Calculated properties

## monoclinic nickel titanium sulfide (NiTi2S4) (C2/m)
DFT-r2SCAN results
modulus of elasticity in shear: 57.1 GPa
elastic modulus: 138 GPa
Poisson ratio: 0.21
density: 4.12 g/cm3
bulk modulus: 78.8 GPa
elastic anisotropy index Aᵁ: 0.30